LDA gives ordered ZnGa0.5Al0.5 (C2/m, no. 12) (remark: doubtful: it includes the strain energy of another functional's geometry) a ΔEf of 0.04 eV atom⁻¹.
r2SCAN+D3(BJ)-ATM gives CO2 (P42/mnm, no. 136) (initialized in the P41212 phase) a ΔEf of -1.40 eV atom⁻¹.
RPA@r2SCAN gives HfIrMnSn (F-43m, no. 216) a ΔEf of -0.49 eV atom⁻¹.
r2SCAN+rVV10 gives As4GeS7 (P-3m1, no. 164) a ΔEf of -0.15 eV atom⁻¹.
HSE06 predicts that Mo2Se4SnTe2 (Cm, no. 8) (remark: doubtful: it includes the strain energy of another functional's geometry) has a ΔEf of -0.29 eV atom⁻¹.
PBEsol predicts that Mg2Cd2ZnTe5 (Imm2) has a ΔEf of -0.55 eV atom⁻¹.
r2SCAN predicts that Ge2IrNi3Si2 (Pm, no. 6) has a ΔEf of -0.42 eV atom⁻¹.
TPSS predicts that BaCs2Ge2Te4 (C2/m, no. 12) (remark: doubtful: it includes the strain energy of another functional's geometry) has a ΔEf of -0.86 eV atom⁻¹.
rev-vdW-DF2 predicts that F2O3S2Sn (P3121, no. 152) has a ΔEf of -1.26 eV atom⁻¹.
TM gives Co2GaNb2P (I-42d, no. 122) (remark: doubtful: it includes the strain energy of another functional's geometry) a ΔEf of -0.57 eV atom⁻¹.
r2SCAN gives MoNbSe4 (Pmmn, no. 59) (remark: doubtful: it includes the strain energy of another functional's geometry) a ΔEf of -0.85 eV atom⁻¹.
r2SCAN predicts that Cl5STl2V (I4mm, no. 107) has a ΔEf of -1.17 eV atom⁻¹.
PBEsol predicts that Ta2NbW2Al4 (C2/m) has a ΔEf of -0.12 eV atom⁻¹.
PBEsol+D3 predicts that Hg5MgS2Te4 (P3m1, no. 156) has a ΔEf of -0.28 eV atom⁻¹.
MS1 predicts that MoPt5 (P4/mmm, no. 123) has a ΔEf of -0.19 eV atom⁻¹.
r2SCAN predicts that NbO6ScSr2 (P4/mbm, no. 127) has a ΔEf of -3.40 eV atom⁻¹.